When an O-terminated IrO2(100) / Hf0.5Zr0.5O2 (001) (monoclinic, space group P21/c) / O-terminated IrO2(100) capacitor with shorted electrodes (8 cation planes thick, ordered alloy, clamped to the polar phase's lattice, twofold axis a along the polar phase's long axis, rutile IrO2 strained to fit the film, abrupt single-domain model, planes counted from an interface, mean of both sides) is calculated with r²SCAN+rVV10 (remark: not checked against measurements), the mean Bader charge per cation in cation plane 1 is 2.63 e, the mean Bader charge per cation in cation plane 2 is 2.66 e, the mean Bader charge per cation in cation plane 3 is 2.66 e and the mean Bader charge per cation in cation plane 4 is 2.66 e.
When a short-circuited LaNiO3(001)/wurtzite GaN(0001)/LaNiO3(001) capacitor with NiO2-terminated electrodes (8 cation planes thick, cubic perovskite LaNiO3 strained to fit the film, single domain, planes counted from the interface that the polarization points away from) is calculated with r²SCAN+rVV10 (remark: not checked against measurements; an electrode reconstructed; an interface reacted), the mean Bader charge per cation in cation plane 1 is 1.74 e, the mean Bader charge per cation in cation plane 2 is 1.62 e, the mean Bader charge per cation in cation plane 3 is 1.62 e, the mean Bader charge per cation in cation plane 4 is 1.62 e, the mean Bader charge per cation in cation plane 5 is 1.62 e and the mean Bader charge per cation in cation plane 6 is 1.62 e.
We ran r²SCAN+rVV10 on wurtzite Zn0.67Mg0.33O(0001) sandwiched between short-circuited Zr-terminated ZrB2(0001) electrodes (8 cation planes thick, ordered alloy with zigzag chains of the rarer cation, AlB2-type ZrB2 strained to fit the film, single domain, planes counted from the interface that the polarization points away from) (remark: not checked against measurements; an interface reacted) and found that its mean Bader charge per cation in cation plane 1 is 0.99 e, its mean Bader charge per cation in cation plane 2 is 1.39 e, its mean Bader charge per cation in cation plane 3 is 1.40 e, its mean Bader charge per cation in cation plane 4 is 1.41 e, its mean Bader charge per cation in cation plane 5 is 1.40 e and its mean Bader charge per cation in cation plane 6 is 1.40 e.
We ran r²SCAN+rVV10 on a shorted capacitor of polar (Pca21) Hf0.5Zr0.5O2 (111) between Ru(0001) electrodes (6 cation planes thick, ordered alloy, hcp Ru strained to fit the film, abrupt single-domain model, polarization counted from cubic fluorite, with Nb in place of the metal of the electrode's first plane at its top interface, polarized away from the top interface, planes counted from the interface that the polarization points away from) (remark: not checked against measurements) and found that its mean Bader charge per cation in cation plane 1 is 2.46 e, its mean Bader charge per cation in cation plane 2 is 2.67 e, its mean Bader charge per cation in cation plane 3 is 2.67 e, its mean Bader charge per cation in cation plane 4 is 2.67 e, its mean Bader charge per cation in cation plane 5 is 2.67 e and its mean Bader charge per cation in cation plane 6 is 2.50 e.
We ran r²SCAN+rVV10 on a wurtzite Al0.67Sc0.33N(0001) film sandwiched between two Al(111) electrodes under short-circuit boundary conditions (8 cation planes thick, ordered alloy with zigzag chains of the rarer cation, fcc Al strained to fit the film, abrupt single-domain model, polarized from bottom to top, with one N vacancy in the layer of cation plane 2 from the bottom, one per 55 Å², neutral cell, planes counted from the interface that the polarization points away from) (remark: not checked against measurements; an electrode reconstructed) and found that its mean Bader charge per cation in cation plane 1 is 2.19 e, its mean Bader charge per cation in cation plane 2 is 1.98 e, its mean Bader charge per cation in cation plane 3 is 2.22 e, its mean Bader charge per cation in cation plane 4 is 2.22 e, its mean Bader charge per cation in cation plane 5 is 2.23 e and its mean Bader charge per cation in cation plane 6 is 2.23 e.
When a short-circuited capacitor of tetragonal P4mm BaTiO3(001) with O-terminated IrO2(110) electrodes (11 cation planes thick, ending in TiO2, rutile IrO2 strained to fit the film, abrupt single-domain model, polarity named as it started, planes counted from the interface that the polarization points away from) is calculated with r²SCAN+rVV10 (remark: not checked against measurements; the film didn't stay uniform, so its phase and any polarization are only the starting ones), the mean Bader charge per cation in cation plane 1 is 2.24 e, the mean Bader charge per cation in cation plane 2 is 1.56 e, the mean Bader charge per cation in cation plane 3 is 2.27 e, the mean Bader charge per cation in cation plane 4 is 1.56 e, the mean Bader charge per cation in cation plane 5 is 2.29 e and the mean Bader charge per cation in cation plane 6 is 1.56 e.